DFT results

- Zr3S5Te [No. 156]: HSE06 (remark: doubtful: it includes the strain energy of another functional's geometry) E_form -1.6 eV atom⁻¹
- Zn2Au2La [No. 139], +1.5% [001] uniaxial strain, lateral dimensions fixed: r2SCAN mean nearest-neighbor separation 2.767 Å, shortest La–neighbor distance in the first coordination shell 3.280 Å, longest La bond length in the first coordination shell 3.280 Å
- CoAuSn4 [P4/mmm]: rMS-RPBEl average DOS within approximately ±0.2 eV of the Fermi level 0.485 states/eV per atom
- Ru3Pt [Pm-3m]: PET-OMAD-S (machine-learned potential) polycrystalline shear wave velocity 3.654 km s⁻¹, θ_D^el 503.7 K
- Rb3TeH [No. 221]: PET-OMat-S+D3(BJ) (machine-learned potential) E_form -0.7 eV atom⁻¹
- Sr2CuZn [R3m]: HSE06 average DOS within approximately ±0.2 eV of the Fermi level 0.551 states/eV per atom, average electron speed at the Fermi level 5.791 10⁵ m/s
- Sn4Al2O11 [No. 2]: HSE06+D3(BJ) electron band mass 0.32 mₑ
- Co2CaAs2 [No. 164]: SCAN (remark: doubtful: it includes the strain energy of another functional's geometry) E_form -0.5 eV atom⁻¹